Simulation summary

Compound  System  Functional  Remark  Al 2p3/2 CLS relative to the substrate component [eV]  Initial-state term of ΔEB(Al 2p3/2) relative to the substrate line [eV]  Final-state contribution to the Al 2p3/2 core-level shift relative to the substrate peak [eV]
bare α-Al2O3(1-102)  surface Al atom (bonded to 5 O, and to O of the adsorbate; 0.3 Å below the adsorbate-free surface's top heavy atom; one of 2 alike) beside intact adsorbed acetylacetone (enol), coverage 0.82 per nm²  r2SCAN ΔSCF on r2SCAN+rVV10 geometries  at best metastable, as a reacted form is lower  0.15  0.00  0.15